DFT results

DFT-r2SCAN run on CaAg₈Zn₂ (C2/m) finished: color coordinate L* = 90, color coordinate a* = -1, CIELAB b* = 1, C* value in CIELAB color space = 1
DFT-r2SCAN run on Ta5Ga2Ge (I4/mcm) finished: color coordinate L* = 77, color coordinate a* = 0.00, CIELAB b* = 1, C* value in CIELAB color space = 1
DFT-r2SCAN run on ZrRhPd (Cmmm) finished: color coordinate L* = 78, color coordinate a* = 1, CIELAB b* = -1, C* value in CIELAB color space = 1
DFT-r2SCAN run on Mn4Ni2GeSi (P-4m2) finished: color coordinate L* = 76, color coordinate a* = 2, CIELAB b* = 0.00, C* value in CIELAB color space = 2
DFT-r2SCAN run on YRuGa₅ (P4/mmm) finished: color coordinate L* = 76, color coordinate a* = 4, CIELAB b* = -2, C* value in CIELAB color space = 5
DFT-r2SCAN run on TmPt₂B (P6₂22) finished: color coordinate L* = 76, color coordinate a* = -4, CIELAB b* = 6, C* value in CIELAB color space = 7
DFT-r2SCAN run on Sr₂Pt₃SnGe₄ (P4̄m2) finished: color coordinate L* = 78, color coordinate a* = -2, CIELAB b* = 8, C* value in CIELAB color space = 8
DFT-r2SCAN run on Ca₃AuGa₃Sn₂ (P6̄2m) finished: color coordinate L* = 84, color coordinate a* = -2, CIELAB b* = 5, C* value in CIELAB color space = 5
DFT-r2SCAN run on Cu₄AgZn₂ (Immm) finished: color coordinate L* = 87, color coordinate a* = 3, CIELAB b* = 12, C* value in CIELAB color space = 12
DFT-r2SCAN run on Zr₃TiRu₄ (Pmmm) finished: color coordinate L* = 78, color coordinate a* = 1, CIELAB b* = 1, C* value in CIELAB color space = 1
r²SCAN+rVV10 run on Y₂MnFeCl₂ (P3m1) finished: color coordinate L* = 66, color coordinate a* = -4, CIELAB b* = 4, C* value in CIELAB color space = 6
DFT-r2SCAN run on Cu₂C₂N₃H₂Cl₂ (Imma) finished: color coordinate L* = 37, color coordinate a* = -1, CIELAB b* = -5, C* value in CIELAB color space = 5
DFT-r2SCAN run on Fe2Ir3 (R-3m) finished: color coordinate L* = 86, color coordinate a* = 1, CIELAB b* = 4, C* value in CIELAB color space = 4
DFT-r2SCAN run on La₂AgAl₃ (Fmmm) finished: color coordinate L* = 77, color coordinate a* = -2, CIELAB b* = 2, C* value in CIELAB color space = 2
DFT-r2SCAN run on Ni₂PdGa₂ (P4/mbm) finished: color coordinate L* = 73, color coordinate a* = 3, CIELAB b* = 2, C* value in CIELAB color space = 3
DFT-r2SCAN run on Ti₃TaN₄ (Pm3̄m) finished: color coordinate L* = 93, color coordinate a* = -1, CIELAB b* = 21, C* value in CIELAB color space = 21
DFT-r2SCAN run on Ba₂SrZn₆ (P6/mmm) finished: color coordinate L* = 85, color coordinate a* = -7, CIELAB b* = 15, C* value in CIELAB color space = 16
DFT-r2SCAN run on InGa6Sn2 (C2/m) finished: color coordinate L* = 91, color coordinate a* = 0.00, CIELAB b* = 0.00, C* value in CIELAB color space = 1
DFT-r2SCAN run on La₂GeS₅ (Pbam) finished: color coordinate L* = 59, color coordinate a* = 2, CIELAB b* = -2, C* value in CIELAB color space = 3
DFT-r2SCAN run on Sr₂Cu₂ZnAl (Ibam) finished: color coordinate L* = 87, color coordinate a* = -2, CIELAB b* = 10, C* value in CIELAB color space = 10
DFT-r2SCAN run on Pt₂Cu₃Au₂ (C2/m) finished: color coordinate L* = 83, color coordinate a* = 1, CIELAB b* = 5, C* value in CIELAB color space = 5
DFT-r2SCAN run on LaRhPtGa₂ (P4/nmm) finished: color coordinate L* = 77, color coordinate a* = 2, CIELAB b* = 1, C* value in CIELAB color space = 2
DFT-r2SCAN run on SrMg₂IrGa (P4/mmm) finished: color coordinate L* = 69, color coordinate a* = -1, CIELAB b* = -7, C* value in CIELAB color space = 7
DFT-r2SCAN run on Ca₃IrGa₃Ge₂ (P6̄2m) finished: color coordinate L* = 78, color coordinate a* = -6, CIELAB b* = 2, C* value in CIELAB color space = 6
DFT-r2SCAN run on YPt₃Ga₄ (P4/mmm) finished: color coordinate L* = 82, color coordinate a* = 2, CIELAB b* = 19, C* value in CIELAB color space = 19
DFT-r2SCAN run on SrNbRuAs₂ (I4̄m2) finished: color coordinate L* = 70, color coordinate a* = 5, CIELAB b* = -4, C* value in CIELAB color space = 6
DFT-r2SCAN run on Mg₄Sn₃ (Immm) finished: color coordinate L* = 89, color coordinate a* = -3, CIELAB b* = -4, C* value in CIELAB color space = 5
DFT-r2SCAN run on ZrRuRhIn (F-43m) finished: color coordinate L* = 73, color coordinate a* = 5, CIELAB b* = -1, C* value in CIELAB color space = 6
DFT-r2SCAN run on ThCr2Si2-type PuCo₂Si₂ finished: color coordinate L* = 76, color coordinate a* = 4, CIELAB b* = 3, C* value in CIELAB color space = 5
DFT-r2SCAN run on HfCrMn (Imma) finished: color coordinate L* = 78, color coordinate a* = 0.00, CIELAB b* = 0.00, C* value in CIELAB color space = 0.00
DFT-r2SCAN run on Pd₉InSn₂ (P4/mmm) finished: color coordinate L* = 85, color coordinate a* = 1, CIELAB b* = 3, C* value in CIELAB color space = 3
r²SCAN+rVV10 run on BaCaN (R3m) finished: color coordinate L* = 56, color coordinate a* = 2, CIELAB b* = -5, C* value in CIELAB color space = 5